[rev-vdW-DF2//r2SCAN+rVV10] LiF (bulk) [Fm-3m], etch reaction LiF(s) + NMe3(g) → LiF(NMe3)(g) (remark: only r2SCAN+rVV10 has a lab check's verdict): ΔE_rxn per atom removed (overall reaction) = 1.91 eV
[RPBE//r2SCAN+rVV10] Co(0001) with one atom added on the surface, reaction Co* + 4 PF3(g) → Co(PF3)4(g) at the added Co atom (originally bonded to 3 Co), cell area 1.31 nm² (remark: not checked against measurements; a structure isn't fully relaxed): ΔE_rxn per atom removed (overall reaction) = -1.58 eV
[HSE06-D3(BJ)//r2SCAN+rVV10] β-Ga₂O₃(010) slab with a fluorinated surface holding 11.6 F per nm², reaction Ga* + 3 F* + 3 CH3COOH(g) → Ga vacancy + Ga(CH3COO)3(g) + 3 HF(g) at a top Ga atom (originally bonded to 3 F and 2 O), cell area 1.37 nm² (remark: r2SCAN+rVV10 missed its lab check on which materials etch; the surface is metastable, as it has a lower form): ΔE_rxn per atom removed (overall reaction) = 3.59 eV
[RPBE//r2SCAN+rVV10] bulk Cu [Fm-3m], etch reaction Cu(s) + 2 Hacac(g) → Cu(acac)2(g) + H2(g) (remark: only r2SCAN+rVV10 has a lab check's verdict): ΔE_rxn per atom removed (overall reaction) = 1.19 eV
[ωB97M-V//r2SCAN+rVV10] Y₂O₃ (bulk) [Ia-3], etch reaction 1/2 Y2O3(s) + 3 HCl(g) + CO(g) → YCl3(CO)(g) + 1.5 H2O(g) (remark: only r2SCAN+rVV10 has a lab check's verdict): ΔE_rxn per atom removed (overall reaction) = 0.74 eV
[r2SCAN+rVV10] fluorinated (-111) surface of monoclinic HfO₂ with 18.3 F atoms per nm², reaction Hf* + 4 F* + 4 Sn(acac)2(g) → Hf vacancy + Hf(acac)4(g) + 4 SnF(acac)(g) at a top Hf atom (originally bonded to already come out onto the surface, 6.3 Å from its site, and has 6 F), 1.31 nm² supercell with the surface rebuilt (remark: this method missed its lab check on which materials etch; the surface has many rebuilt forms, and lower ones may exist; the surface is metastable, as it has a lower form): ΔE_rxn per atom removed (overall reaction) = 1.90 eV
[r2SCAN+rVV10] bulk YF3 [Pnma], etch reaction YF3(s) + PMe3(g) → YF3(PMe3)(g): ΔE_rxn per atom removed (overall reaction) = 3.56 eV
[rev-vdW-DF2//r2SCAN+rVV10] beta-ZrF₄ (100), reaction Zr* + 4 F* + 2 PMe3(g) → Zr vacancy + ZrF4(PMe3)2(g) at a top Zr atom (originally bonded to 6 F), cell area 1.54 nm² (remark: not checked against measurements): ΔE_rxn per atom removed (overall reaction) = 1.15 eV
[RPBE//r2SCAN+rVV10] bulk SrF2 [Fm-3m], etch reaction SrF2(s) + pyridine(g) → SrF2(py)(g) (py = pyridine) (remark: only r2SCAN+rVV10 has a lab check's verdict): ΔE_rxn per atom removed (overall reaction) = 2.56 eV
[r2SCAN+rVV10] amorphous-phase Al₂O₃, θ(F) = 7.2 nm⁻², reaction Al* + 3 F* + 3 SiBr4(g) → Al vacancy + AlBr3(g) + 3 SiFBr3(g) at a top Al atom (originally bonded to 2 O and 2 F), cell area 1.11 nm² (remark: this method missed its lab check on which materials etch; one patch of a glass that a learned potential made; the surface is metastable, as it has a lower form): ΔE_rxn per atom removed (overall reaction) = 2.34 eV
[RPBE//r2SCAN+rVV10] exposed (100) plane of delta-phase ZnCl₂, reaction Zn* + 2 Cl* + PMe3(g) → Zn vacancy + ZnCl2(PMe3)(g) at a top Zn atom (originally bonded to 4 Cl), cell area 1.82 nm² (remark: not checked against measurements): ΔE_rxn per atom removed (overall reaction) = 0.44 eV
[ωB97M-V//r2SCAN+rVV10] β-ZrF₄(100) with one added ZrF₄ unit, reaction Zr* + 4 F* + CH3OH(g) → ZrF3(OCH3)(g) + HF(g) at the added Zr atom (originally bonded to 6 F), cell area 1.54 nm² (remark: r2SCAN+rVV10 missed its lab check on which materials etch): ΔE_rxn per atom removed (overall reaction) = 2.40 eV
[r2SCAN+rVV10] adsorbate-free In₂O₃(111) (bixbyite), reaction In* + 3 HCl(g) + TMEDA(g) → In vacancy holding 3 H + InCl3(TMEDA)(g) (TMEDA = tetramethylethylenediamine) at a top In atom (originally bonded to 5 O), cell area 1.78 nm² (remark: not checked against measurements; the last uptake includes an O atom's return to its site): ΔE_rxn per atom removed (overall reaction) = -3.32 eV
[r2SCAN+rVV10] NiCl₂(10-14) facet, reaction Ni* + 2 Cl* + CH3SH(g) → Ni vacancy + NiCl(SCH3)(g) + HCl(g) at a top Ni atom (originally bonded to 5 Cl), cell area 1.44 nm² (remark: this method missed its lab check on which materials etch): ΔE_rxn per atom removed (overall reaction) = 3.73 eV
[rev-vdW-DF2//r2SCAN+rVV10] pristine wurtzite ZnO(10-10), reaction Zn* + 2 HCl(g) + 2 PEt3(g) → Zn vacancy holding 2 H + ZnCl2(PEt3)2(g) at a top Zn atom (originally bonded to 3 O), cell area 1.34 nm² (remark: not checked against measurements): ΔE_rxn per atom removed (overall reaction) = -3.35 eV
[r2SCAN+rVV10] AlF₃ (bulk) [R-3c], etch reaction AlF3(s) + 2 NH3(g) → AlF3(NH3)2(g): ΔE_rxn per atom removed (overall reaction) = 0.59 eV